Formula	Space group	Functional	Remark	Result
MgSiO3 post-perovskite	Cmcm	r²SCAN	-	temperature coefficient of the conduction band edge at 300 K (fixed lattice) -0.30 meV/K; ZPR_c at fixed lattice constants -290 meV; fixed-lattice ΔE_CBM(300 K) -331 meV
SrTaF7	P2_1/m	r²SCAN	-	temperature derivative of the valence band maximum energy at 300 K without thermal expansion 1.29 meV/K; zero-point renormalization of the valence band maximum at fixed lattice parameters 504 meV; valence band edge shift at 300 K (fixed lattice) 744 meV
Sc2TeSe2	Immm	r²SCAN	-	temperature derivative of the valence band maximum energy at 300 K without thermal expansion 0.03 meV/K; zero-point renormalization of the valence band maximum at fixed lattice parameters 17 meV; valence band edge shift at 300 K (fixed lattice) 23 meV
pyrophyllite dehydroxylate (Al2Si4O11)	-	r²SCAN	-	temperature coefficient of the conduction band edge at 300 K (fixed lattice) -0.31 meV/K; ZPR_c at fixed lattice constants -243 meV; fixed-lattice ΔE_CBM(300 K) -293 meV
HgP2	Pna2_1	r²SCAN	-	temperature derivative of the valence band maximum energy at 300 K without thermal expansion 0.18 meV/K; zero-point renormalization of the valence band maximum at fixed lattice parameters 30 meV; valence band edge shift at 300 K (fixed lattice) 68 meV
AgIn5Te4Se4	P-42m	r²SCAN	By 300 K the gap moves by over half of itself, which is too much for a theory of second order	temperature coefficient of the conduction band edge at 300 K (fixed lattice) -0.21 meV/K; ZPR_c at fixed lattice constants -21 meV; fixed-lattice ΔE_CBM(300 K) -73 meV
Cu6Zn3As4S12	R3	r²SCAN	-	temperature coefficient of the conduction band edge at 300 K (fixed lattice) -0.37 meV/K; ZPR_c at fixed lattice constants -65 meV; fixed-lattice ΔE_CBM(300 K) -138 meV
Ba3TeSe2	Immm	r²SCAN	-	temperature coefficient of the conduction band edge at 300 K (fixed lattice) -0.13 meV/K; ZPR_c at fixed lattice constants -39 meV; fixed-lattice ΔE_CBM(300 K) -64 meV
CaMg2As2	P-3m1	r²SCAN	-	temperature coefficient of the conduction band edge at 300 K (fixed lattice) -0.15 meV/K; ZPR_c at fixed lattice constants -40 meV; fixed-lattice ΔE_CBM(300 K) -68 meV
chalcopyrite silver thioaluminate	-	r²SCAN	-	temperature derivative of the valence band maximum energy at 300 K without thermal expansion 0.29 meV/K; zero-point renormalization of the valence band maximum at fixed lattice parameters 84 meV; valence band edge shift at 300 K (fixed lattice) 140 meV
BeGeAsP	I212121	r²SCAN	-	temperature coefficient of the conduction band edge at 300 K (fixed lattice) -0.16 meV/K; ZPR_c at fixed lattice constants -41 meV; fixed-lattice ΔE_CBM(300 K) -69 meV
CuGaTeSe	Cc	r²SCAN	-	temperature coefficient of the conduction band edge at 300 K (fixed lattice) -0.15 meV/K; ZPR_c at fixed lattice constants -15 meV; fixed-lattice ΔE_CBM(300 K) -50 meV
YCuSnS3	P2_1/m	r²SCAN	-	temperature derivative of the valence band maximum energy at 300 K without thermal expansion 0.18 meV/K; zero-point renormalization of the valence band maximum at fixed lattice parameters 51 meV; valence band edge shift at 300 K (fixed lattice) 85 meV
Ag2HgGeTeS3	Cm	r²SCAN	-	temperature coefficient of the conduction band edge at 300 K (fixed lattice) 0.01 meV/K; ZPR_c at fixed lattice constants -22 meV; fixed-lattice ΔE_CBM(300 K) -11 meV
AuInSe2	P-42_1m	r²SCAN	-	temperature coefficient of the conduction band edge at 300 K (fixed lattice) -0.50 meV/K; ZPR_c at fixed lattice constants -40 meV; fixed-lattice ΔE_CBM(300 K) -166 meV
CdZnTe2	P-4m2	r²SCAN	-	temperature coefficient of the conduction band edge at 300 K (fixed lattice) -0.14 meV/K; ZPR_c at fixed lattice constants -13 meV; fixed-lattice ΔE_CBM(300 K) -49 meV